First-principles data

Crystal & Case & Method & Remark & Result \\
\hline
Si(111) with one F on each top Si atom & etch step (*Si)3Si• + CH3Cl(g) → (*Si)3SiCl + CH3(g) (the dangling bond taking Cl from CH3Cl), 1.15 nm² cell & transition-state theory on RPBE//r2SCAN+rVV10 & r2SCAN+rVV10 missed its lab check on barriers; semilocal DFT tends to lower or remove radicals' barriers & log10 of the rate per vacant site in s⁻¹ for barrier crossing from the gas phase, 1 Torr and 25 °C -2.2; log10 of the rate per vacant site in s⁻¹ for barrier crossing from the gas phase, 1 Torr and 250 °C 0.1; log10 of the rate per vacant site in s⁻¹ for barrier crossing from the gas phase, 1 Torr and 600 °C 1.6 \\
amorphous SiO$_{2}$ slab terminated with OH at an areal density of 4.1 nm⁻² & etch step (*O)3SiF + ClF3(g) → (*O)2SiF2 + *OClF2 (ClF3 breaking the Si-O back bond), at the Si that starts bonded to F at 1.59, O at 1.60, O at 1.61 and O at 1.63 Å, whose 1.63 Å bond breaks, 1.45 nm² cell & transition-state theory on HSE06-D3(BJ)//r2SCAN+rVV10 with a ωB97M-V cluster correction & r2SCAN+rVV10 missed its lab check on barriers; a lower path may exist; one patch of a glass that a learned potential made; one site of one small amorphous model; the reference surface relaxed to a lower form; the surface is metastable, as it has a lower form & base-10 logarithm of the reaction rate in s⁻¹ per unoccupied site, starting from the gaseous reactant at 1 Torr and 25 °C -7.8; base-10 logarithm of the reaction rate in s⁻¹ per unoccupied site, starting from the gaseous reactant at 1 Torr and 250 °C -4.2; base-10 logarithm of the reaction rate in s⁻¹ per unoccupied site, starting from the gaseous reactant at 1 Torr and 600 °C -2.1; log10 k (k in s⁻¹, reaction from the adsorbed state, 25 °C) -4.8; log10 k (k in s⁻¹, reaction from the adsorbed state, 250 °C) 2.5; log10 k (k in s⁻¹, reaction from the adsorbed state, 600 °C) 6.4 \\
Ge(110)-H surface & reaction PH3(g) + H* → PH2* + H2(g) (exchange with a surface group; the two bonds swap partners) at a surface Ge atom, 1.36 nm² cell & transition-state theory on HSE06-D3(BJ)//r2SCAN+rVV10 & not checked against measurements & log₁₀ of the rate of crossing the barrier from the gas, per free site, in s⁻¹, at p = 1 Torr and T = 300 °C -13.7; log₁₀ of the rate of crossing the barrier from the gas, per free site, in s⁻¹, at p = 1 Torr and T = 400 °C -11.2; log₁₀ of the rate of crossing the barrier from the gas, per free site, in s⁻¹, at p = 1 Torr and T = 500 °C -9.3; log10 of the surface reaction rate constant in s⁻¹, starting from the adsorbed state, at 300 °C -6.6; log10 of the surface reaction rate constant in s⁻¹, starting from the adsorbed state, at 400 °C -3.9 \\
Si(001)-(2×1):H surface with SB steps of the rebonded type, bare only at the reaction site & reaction SiH2Cl2(g) → SiH2Cl* + Cl* (dissociative adsorption) at two neighbouring rebonded atoms at a step's foot (bare Ge and bare Ge), 4.73 nm² cell & transition-state theory on HSE06-D3(BJ)//r2SCAN+rVV10 & r2SCAN+rVV10 missed its lab check on barriers & log₁₀ of the rate of crossing the barrier from the gas, per free site, in s⁻¹, at p = 1 Torr and T = 400 °C 4.0; log₁₀ of the rate of crossing the barrier from the gas, per free site, in s⁻¹, at p = 1 Torr and T = 600 °C 3.5; log₁₀ of the rate of crossing the barrier from the gas, per free site, in s⁻¹, at p = 1 Torr and T = 800 °C 3.2; log₁₀ of the rate of crossing the barrier from the gas, per free site, in s⁻¹, at p = 1 Torr and T = 1000 °C 3.0; log10 of the surface reaction rate constant in s⁻¹, starting from the adsorbed state, at 400 °C 10.6; log10 of the surface reaction rate constant in s⁻¹, starting from the adsorbed state, at 600 °C 10.9 \\
bare rutile TiO2(110) & etch step Br2(g) → Br (on 1 O) + Br (on 1 Ti) (Br2 breaking its Br-Br bond), 1.15 nm² cell & transition-state theory on ωB97M-V//r2SCAN+rVV10 & not checked against measurements; sensitive to the slab's thickness & log10 of the rate per vacant site in s⁻¹ for barrier crossing from the gas phase, 1 Torr and 250 °C -2.5; log10 of the rate per vacant site in s⁻¹ for barrier crossing from the gas phase, 1 Torr and 600 °C -0.7; log10 of the surface reaction rate constant in s⁻¹ at 25 °C, from the adsorbed state -6.3; log10 of the surface reaction rate constant in s⁻¹ at 250 °C, from the adsorbed state 1.6; log10 of the surface reaction rate constant in s⁻¹ at 600 °C, from the adsorbed state 5.8 \\
β-Si$_{3}$N$_{4}$(0001) surface with 6.0 NH$_{2}$/nm² and 6.0 NH/nm² & reaction N-SiH2I* + NH2 → N-SiHI* + NH3 (hydrogen abstraction by a radical; following N-H* + SiH2I2 → N-SiH2I* + HI; the grafted Si is bonded to one NH of the surface), 1.50 nm² cell & transition-state theory on HSE06-D3(BJ)//r2SCAN+rVV10 with a ωB97M-V cluster correction & not checked against measurements & base-10 logarithm of the forward reaction rate (s⁻¹ per vacant site) for the gaseous reactant at 1 Torr and 100 °C 3.0; base-10 logarithm of the forward reaction rate (s⁻¹ per vacant site) for the gaseous reactant at 1 Torr and 200 °C 3.1; base-10 logarithm of the forward reaction rate (s⁻¹ per vacant site) for the gaseous reactant at 1 Torr and 300 °C 3.1; base-10 logarithm of the forward reaction rate (s⁻¹ per vacant site) for the gaseous reactant at 1 Torr and 400 °C 3.2; base-10 logarithm of the forward reaction rate constant (s⁻¹) from the adsorbed complex at 100 °C 9.1; base-10 logarithm of the forward reaction rate constant (s⁻¹) from the adsorbed complex at 200 °C 9.6 \\